DFT results

clean Ni(111), ordered monolayer of the carboxylic acid C9H18O2 (R-COOH → RCOO* + ½ H2, R = octyl), molecules packed at 4.81 per nm², 1 to a cell by rev-vdW-DF2 => number of tail bonds in the gauche conformation 0 per cell, average number of bonds formed with the substrate 2 per molecule, mean d(O_mol–Ni_surf) 1.94 angstrom
clean Re(0001), ordered monolayer of the amine C12H27N (R-NH2 → RNH2*, R = dodecyl), molecules packed at 4.36 per nm², 2 to a cell by rev-vdW-DF2 => number of tail bonds in the gauche conformation 0 per cell, average number of bonds formed with the substrate 1 per molecule, mean d(N_mol–Re_surf) 2.30 angstrom
clean rutile SnO₂(110), ordered monolayer of the amine C12H27N (R-NH2 → RNH2*, R = dodecyl), molecules packed at 2.33 per nm², 1 to a cell by rev-vdW-DF2 (remark: sensitive to the slab's thickness) => number of tail bonds in the gauche conformation 0 per cell, average number of bonds formed with the substrate 1 per molecule, bond distance between the adsorbate N and the surface Sn 2.25 angstrom
hydroxylated α-Al₂O₃(0001) surface with 15.3 bridging OH groups per nm², ordered monolayer of the aminosilane C16H34F3NSi (O-H* + R-SiMe2(NMe2) → O-SiMe2R* + HNMe2, R = 12,12,12-trifluorododecyl), molecules packed at 3.41 per nm², 2 to a cell by rev-vdW-DF2 => number of tail bonds in the gauche conformation 1 per cell, average number of bonds formed with the substrate 1 per molecule, mean d(Si_mol–O_surf) 1.69 angstrom
clean Rh(111), ordered monolayer of the alkyne C14H26 (R-C≡CH → RCC* + ½ H2, R = dodecyl), molecules packed at 4.02 per nm², 1 to a cell by rev-vdW-DF2 => number of tail bonds in the gauche conformation 0 per cell, average number of bonds formed with the substrate 5 per molecule, mean d(C_mol–Rh_surf) 2.10 angstrom
bare monoclinic ZrO2(001), ordered monolayer of the sulfonic acid C12H26O3S (R-SO3H → RSO3* + H*, R = dodecyl, H* on a surface anion), 2.48 molecules per nm², 2 per cell by rev-vdW-DF2 (remark: includes a rearrangement of the surface) => number of tail bonds in the gauche conformation 0 per cell, average number of bonds formed with the substrate 2 per molecule, mean d(O_mol–Zr_surf) 2.24 angstrom
clean Ir(111), ordered monolayer of the alcohol C12H26O (R-OH → RO* + ½ H2, R = dodecyl), molecules packed at 5.24 per nm², 1 to a cell by rev-vdW-DF2 => number of tail bonds in the gauche conformation 0 per cell, average number of bonds formed with the substrate 1 per molecule, bond distance between the adsorbate O and the surface Ir 1.98 angstrom
clean rutile GeO₂(110), ordered monolayer of the amine C4H11N (R-NH2 → RNH2*, R = butyl), molecules packed at 4.2 per nm², 3 to a cell by rev-vdW-DF2 (remark: sensitive to the slab's thickness; not every molecule is bonded to the surface) => number of tail bonds in the gauche conformation 1 per cell, average number of bonds formed with the substrate 0.67 per molecule, mean d(N_mol–Ge_surf) 2.07 angstrom
clean AlN(10-10) surface, ordered monolayer of the thiol C6H5F9S (R-SH → RS* + H*, R = 1H,1H,2H,2H-perfluorohexyl, H* on a surface anion), molecules packed at 3.24 per nm², 1 to a cell by rev-vdW-DF2 => number of tail bonds in the gauche conformation 0 per cell, average number of bonds formed with the substrate 2 per molecule, mean d(S_mol–Al_surf) 2.46 angstrom
clean β-Ga₂O₃ (010) surface, ordered monolayer of the sulfonic acid C12H26O3S (R-SO3H → RSO3* + H*, R = dodecyl, H* on a surface anion), molecules packed at 4.37 per nm², 3 to a cell by rev-vdW-DF2 => number of tail bonds in the gauche conformation 0 per cell, average number of bonds formed with the substrate 1.33 per molecule, mean d(O_mol–Ga_surf) 1.97 angstrom
clean GaN(10-10) surface, ordered monolayer of the amine C10H6F17N (R-NH2 → RNH2*, R = 1H,1H,2H,2H-perfluorodecyl), molecules packed at 3.04 per nm², 1 to a cell by rev-vdW-DF2 (remark: protons moved, so the layer isn't quite the equation's product) => number of tail bonds in the gauche conformation 1 per cell, average number of bonds formed with the substrate 1 per molecule, bond distance between the adsorbate N and the surface Ga 1.89 angstrom
clean Al(111), ordered monolayer of the phosphonic acid C12H24F3O3P (R-PO(OH)2 → RPO3H* + ½ H2, R = 12,12,12-trifluorododecyl), molecules packed at 3.63 per nm², 1 to a cell by rev-vdW-DF2 => number of tail bonds in the gauche conformation 0 per cell, average number of bonds formed with the substrate 2 per molecule, mean d(O_mol–Al_surf) 1.95 angstrom
clean Cu(110), ordered monolayer of the carboxylic acid C11H5F17O2 (R-COOH → RCOO* + ½ H2, R = 1H,1H,2H,2H-perfluorodecyl), molecules packed at 2.79 per nm², 1 to a cell by rev-vdW-DF2 => number of tail bonds in the gauche conformation 0 per cell, average number of bonds formed with the substrate 3 per molecule, mean d(O_mol–Cu_surf) 2.06 angstrom
bare hexagonal La2O3(0001), ordered monolayer of the phosphonic acid C10H6F17O3P (R-PO(OH)2 → RPO3H* + H*, R = 1H,1H,2H,2H-perfluorodecyl, H* on a surface anion), 2.99 molecules per nm², 2 per cell by rev-vdW-DF2 (remark: protons moved, so the layer isn't quite the equation's product; includes a rearrangement of the surface) => number of tail bonds in the gauche conformation 0 per cell, average number of bonds formed with the substrate 7 per molecule, mean d(O_mol–La_surf) 2.72 angstrom
bare Au(111), ordered monolayer of the alcohol C8H18O (R-OH → RO* + ½ H2, R = octyl), 3.92 molecules per nm², 2 per cell by rev-vdW-DF2 (remark: without the herringbone reconstruction) => number of tail bonds in the gauche conformation 0 per cell, average number of bonds formed with the substrate 2 per molecule, mean d(O_mol–Au_surf) 2.28 angstrom
bare rutile TiO2(110), ordered monolayer of the phosphonic acid C6H6F9O3P (R-PO(OH)2 → RPO3H* + H*, R = 1H,1H,2H,2H-perfluorohexyl, H* on a surface anion), 2.61 molecules per nm², 1 per cell by rev-vdW-DF2 (remark: sensitive to the slab's thickness) => number of tail bonds in the gauche conformation 0 per cell, average number of bonds formed with the substrate 2 per molecule, mean d(O_mol–Ti_surf) 2.04 angstrom
Si(111), with one OH on each top Si atom, ordered monolayer of the silanetriol C4H12O3Si (O-H* + R-Si(OH)3 → O-Si(OH)2R* + H2O, R = butyl), 3.91 molecules per nm², 2 per cell by rev-vdW-DF2 (remark: the silanes aren't cross-linked) => number of tail bonds in the gauche conformation 0 per cell, average number of bonds formed with the substrate 1 per molecule, mean d(Si_mol–O_surf) 1.65 angstrom
clean Ru(0001), ordered monolayer of the carboxylic acid C12H22O2 (R-COOH → RCOO* + ½ H2, R = undec-10-enyl), molecules packed at 4.54 per nm², 2 to a cell by rev-vdW-DF2 => number of tail bonds in the gauche conformation 0 per cell, average number of bonds formed with the substrate 2 per molecule, mean d(O_mol–Ru_surf) 2.10 angstrom
bare CoSi2(111), ending in a Si-Co-Si trilayer, ordered monolayer of the phosphonic acid C8H19O3P (R-PO(OH)2 → RPO3H* + ½ H2, R = octyl), molecules packed at 3.28 per nm², 2 to a cell by rev-vdW-DF2 (remark: includes a rearrangement of the surface) => number of tail bonds in the gauche conformation 0 per cell, average number of bonds formed with the substrate 2 per molecule, mean d(O_mol–Si_surf) 1.83 angstrom
bare Pt(111), ordered monolayer of the carboxylic acid C12H24O3 (R-COOH → RCOO* + ½ H2, R = 11-hydroxyundecyl), 4.28 molecules per nm², 2 per cell by rev-vdW-DF2 => number of tail bonds in the gauche conformation 0 per cell, average number of bonds formed with the substrate 2 per molecule, mean d(O_mol–Pt_surf) 2.12 angstrom
4H-SiC(0001) with one OH on every top-layer Si atom, ordered monolayer of the aminosilane C14H16F17NSi (O-H* + R-SiMe2(NMe2) → O-SiMe2R* + HNMe2, R = 1H,1H,2H,2H-perfluorodecyl), molecules packed at 2.44 per nm², 1 to a cell by rev-vdW-DF2 (remark: on the hexagonally stacked one of this polytype's two terraces) => number of tail bonds in the gauche conformation 0 per cell, average number of bonds formed with the substrate 1 per molecule, bond distance between the adsorbate Si and the surface O 1.68 angstrom
bare wurtzite ZnO(10-10), ordered monolayer of the carboxylic acid C12H24O2 (R-COOH → RCOO* + H*, R = undecyl, H* on a surface anion), molecules packed at 3.98 per nm², 2 to a cell by rev-vdW-DF2 => number of tail bonds in the gauche conformation 0 per cell, average number of bonds formed with the substrate 1.5 per molecule, mean d(O_mol–Zn_surf) 1.97 angstrom
clean TiC(100) surface, ordered monolayer of the amine C8H19N (R-NH2 → RNH2*, R = octyl), molecules packed at 3.57 per nm², 1 to a cell by rev-vdW-DF2 => number of tail bonds in the gauche conformation 0 per cell, average number of bonds formed with the substrate 1 per molecule, bond distance between the adsorbate N and the surface Ti 2.33 angstrom
clean NiAl(110) surface, ordered monolayer of the phosphonic acid C12H24F3O3P (R-PO(OH)2 → RPO3H* + ½ H2, R = 12,12,12-trifluorododecyl), molecules packed at 3.46 per nm², 2 to a cell by rev-vdW-DF2 => number of tail bonds in the gauche conformation 0 per cell, average number of bonds formed with the substrate 2 per molecule, mean d(O_mol–Al_surf) 1.90 angstrom
hydroxylated α-quartz SiO₂(0001) (9.7 geminal silanols/nm²), ordered monolayer of the aminosilane C10H16F9NSi (O-H* + R-SiMe2(NMe2) → O-SiMe2R* + HNMe2, R = 1H,1H,2H,2H-perfluorohexyl), molecules packed at 2.44 per nm², 2 to a cell by rev-vdW-DF2 => number of tail bonds in the gauche conformation 0 per cell, average number of bonds formed with the substrate 1 per molecule, mean d(Si_mol–O_surf) 1.69 angstrom